crystal; symmetry; system; theory; calculated band gap E_g [eV]
CaPd2In7(100) surface; I4/mmm; 4.6 Å thick; HSE12; 0.00